Q: What does PBE+U give for Zn4RhFeO7 in P6_3/mmc?
A: The average volume per atom is 12 Å³ per atom.